Simulation summary

Compound & System & Method & Remark & Result \\
\hline
polar orthorhombic (Pca21) HfO2 with Eu on 6.25% of the cation sites and compensating vacancies on 1.56% of the O sites & stress-free, one quasi-random Hf30Eu2O63 cell & r2SCAN+rVV10 & - & calculated density 10.299 g/cm³; effective polar phonon frequency 302 1/cm \\
isolated neutral Ne–Re atom pair & lowest state identified, atoms colliding head-on, vs. initial relative kinetic energy & scalar-relativistic MP2 & not checked against measurements; lacks spin-orbit coupling, which matters here & apsis of the collision at 1 eV 2.210 angstrom; apsis of the collision at 3 eV 1.844 angstrom; apsis of the collision at 10 eV 1.504 angstrom; apsis of the collision at 30 eV 1.231 angstrom; apsis of the collision at 100 eV 0.949 angstrom \\